{"compound": "Br₅RbZn₂", "space_group": "C2", "system": "at the lattice parameters of RbZn₂I₅", "method": "HSE06", "calculated VBM–CBM gap [eV]": 4.7}
{"compound": "BrCl₆CsCuK", "space_group": "P4/nmm", "method": "DD-r²SCANH", "calculated VBM–CBM gap [eV]": 1.5}
{"compound": "Cr₂Mo₃", "space_group": "P4/mmm", "system": "ε_[001] = +2.4%, uniaxial", "method": "MN12-SX", "calculated VBM–CBM gap [eV]": 0.0}
{"compound": "LaLuMg₂", "space_group": "Fm3̄m", "method": "WC", "calculated VBM–CBM gap [eV]": 0.0}
{"compound": "AgCu₄NiSn₂", "space_group": "Pm", "system": "(010) in-plane biaxial strain of +2%, no out-of-plane cell relaxation", "method": "r²SCAN+rVV10", "calculated VBM–CBM gap [eV]": 0.0}
{"compound": "HfU₂", "space_group": "P6/mmm", "method": "PBEsol+SOC", "calculated VBM–CBM gap [eV]": 0.0}
{"compound": "C2H4N2Te2", "space_group": "P21/c", "system": "on the lattice of C2H4N2Se2", "method": "CAM-B3LYP", "calculated VBM–CBM gap [eV]": 4.0}
{"compound": "MnHgTe2", "space_group": "R-3m", "system": "spins parallel", "method": "PBEsol", "calculated VBM–CBM gap [eV]": 0.0}
{"compound": "Hf2PtS6", "space_group": "R-3", "method": "TASK", "calculated VBM–CBM gap [eV]": 1.9}
{"compound": "As₃Fe₅Sb", "space_group": "Imm2", "method": "HSE06", "calculated VBM–CBM gap [eV]": 0.0}
{"compound": "NaCu2LaP2", "space_group": "P-3m1", "method": "PBEsol+D3(BJ)", "calculated VBM–CBM gap [eV]": 0.0}
{"compound": "CrFePt6", "space_group": "P4/mmm", "method": "PBEsol+SOC", "calculated VBM–CBM gap [eV]": 0.0}
{"compound": "CMgN₂", "space_group": "R3̄m", "system": "ε_biax = -1.5% in the (112̄0) plane", "method": "HSE06", "calculated VBM–CBM gap [eV]": 5.2}
{"compound": "MnNi₂RhSe₈", "space_group": "C2/m", "system": "pressure: 1 GPa", "method": "HSE06", "remark": "not the ground state", "calculated VBM–CBM gap [eV]": 0.0}
{"compound": "O₆Pb₃W", "space_group": "Fm3̄m", "system": "pressure: 1.5 GPa", "method": "HSE03", "calculated VBM–CBM gap [eV]": 0.8}
{"compound": "MoN₃TaW", "space_group": "R3", "system": "ε_[0001] = +0.75%, uniaxial", "method": "PBEsol", "calculated VBM–CBM gap [eV]": 0.0}
{"compound": "LiO₆Pb₂Sc", "space_group": "R3", "method": "N12-SX", "calculated VBM–CBM gap [eV]": 2.3}
{"compound": "Ba₃Bi₂Li₂NaSb", "space_group": "Amm2", "method": "HSE06", "calculated VBM–CBM gap [eV]": 1.2}
{"compound": "Ir₂NiSe₄", "space_group": "C2/m", "system": "ε_[001] = -2.4%, uniaxial", "method": "HSE06", "calculated VBM–CBM gap [eV]": 0.0}
{"compound": "LaPt₂Zn₂", "space_group": "I4/mmm", "method": "PBEsol", "calculated VBM–CBM gap [eV]": 0.0}
{"compound": "Ag₂Au", "space_group": "Immm", "method": "LDA (VWN)", "calculated VBM–CBM gap [eV]": 0.0}
{"compound": "Al₃CoW₂", "space_group": "R3̄m", "method": "v2-sregTM", "calculated VBM–CBM gap [eV]": 0.0}
{"compound": "HI₂Lu", "space_group": "P6₃/mmc", "method": "HSE06+D3", "calculated VBM–CBM gap [eV]": 3.8}
{"compound": "AlB₄N₅", "space_group": "I4̄m2", "system": "(100) in-plane biaxial strain of -1.5%, no out-of-plane cell relaxation", "method": "RS-DDH", "calculated VBM–CBM gap [eV]": 5.3}